SrBi2O6 (P-31m), (0001) surface; r2SCAN+rVV10; IP: 5.6 eV
zinc-blende GeSi (F-43m); G₀W₀@r2SCAN (with r2SCAN's spin-orbit coupling added); calculated Eg^dir (G0W0+SOC): 2.52 eV; calculated offset of the smallest direct gap above the band gap in G0W0 with SOC: 1.32 eV
calcium magnesium oxide (R-3m), temperature: 300; r2SCAN+U; κph ∥ c (300 K, BTE, r2SCAN with Hubbard U): 16.27 W/m·K
Li3SbSe4 (Pmn21); r2SCANh; calculated band gap: 2.5 eV
Ba3BiN (P63/mmc); DFT-HSE06; calculated band gap: 1.4 eV
W5Si3 (I4/mcm); r2SCAN, from the Fermi surface; mean free-carrier plasma frequency ωpl: 3.63 eV
α-gadolinium molybdate; r2SCAN+U; minimum optical vibrational frequency: 48 cm⁻¹
LiMnVO4 (P4122); r2SCAN+U; ΔHf: -2.4 eV atom⁻¹